Calculated properties

r²SCAN+D3(BJ) gives a 2D form of 4Hb-tantalum diselenide (P6_3/mmc) (2-layer) a near-Fermi-level density of states (DOS, window half-width ≈ 0.2 eV) of 0.643 states/eV per atom.
PBEsol gives a neutral vacancy on the Rh sublattice in intermetallic RuRhCoAl3 (Amm2) (24 atoms per supercell) a near-Fermi-level density of states (DOS, window half-width ≈ 0.4 eV) of 0.414 states/eV per atom.
r2SCAN gives a (11-20)-oriented surface of magnesium germanium nitride (P3m1) (9.6 Å slab) a surface energy per unit area of 1.21 J/m^2.
PBEsol predicts that the (110) surface of Co2ZnSn (P4/mmm) (8.6 Å film) has a magnetization M of 0.04 μB/atom.